First-principles data

[DFT (PBEsol)] α-cristobalite SiO2(101) surface with 4.9 single silanol groups per nm², band of the Si-O stretch of OH bonded to Hf and Si (one mode per cell) at the reacting site after the step O-H* + HfCp(NMe2)3 → O-Hf(NMe2)3* + CpH, cell covering 1.6 square nanometres (remark: not checked against measurements; the product may have lower forms): surface-normal component of the infrared intensity per cell = 120 km/mol